DFT results

Calculations on Hg9Au4 (space group I-43m) with r²SCAN yield an atomic volume of 22.2 A^3/atom.
Calculations on the (010) surface of Ag2PbHgTe3S (space group Cm) with RPBE (remark: relaxed again to a volume 10% larger than its try's) yield an E_ad of H using RPBE of 0.54 eV.
With a search for surface states (r2SCAN), we obtain for monoclinic aluminium niobate (space group C2/m) (remark: may differ on a face or cut of like energy) a surface band gap (semilocal DFT) of 3.75 eV.
With HSE, we obtain for Sb2TeSe2 (space group R-3m) a computed lowest direct bandgap of 0.57 eV and a computed E_g (with SOC) of 0.30 eV.
Calculations on Cd2P2O7 (space group P-1) with r²SCAN yield a bulk modulus K of 71 GPa.
With r²SCAN, we obtain for the (2 -1 2) face of Al2Fe3Mn4 (space group P-1) an electron work function of 4.38 eV.
Calculations on CuBa2Ge2O7 (space group P-42_1m) with r²SCAN yield a bulk modulus K of 83 GPa.
Calculations on BeSiP2 (space group I-42d) with r²SCAN yield an atomic volume of 16.7 A^3/atom.
With r²SCAN, we obtain for the (0 0 1) face of NbHfGe (space group I4/mmm) an electron work function of 3.19 eV.
Calculations on the (3 0 1) face of sillenite-type AlBi12O20 with r²SCAN (remark: perhaps lowered by a distortion) yield a surface energy σ of 0.43 J m⁻².
With HSE, we obtain for Bi3LaTe6 (space group R3m) a computed E_gap of 1.14 eV.
Calculations on the (10-11) face of InY3N2 (space group P6_3/mmc) with r²SCAN yield a surface energy σ of 1.25 J m⁻².
With evGW0 from r2SCAN, we obtain for beryllium diphosphide (space group C2/c) a smallest direct gap from eigenvalue self-consistent GW0 of 1.98 eV.
Calculations on VNiTe2 (space group P-3m1) (ISPIN = 1) with r²SCAN yield a density of 7.90 g/cm^3, a cohesive energy of the solid of 3.57 eV/atom and a N(E_F) of 1.437 per eV per atom.
Calculations on the (20-21) surface of Zr3GaC2 (space group P63/mmc) with r²SCAN yield a surface energy σ of 2.01 J m⁻².
Calculations on the (11-20) face of ordered Mg1.5Cd1.5Rh (space group P-62m) with r²SCAN yield a surface energy σ of 1.14 J m⁻².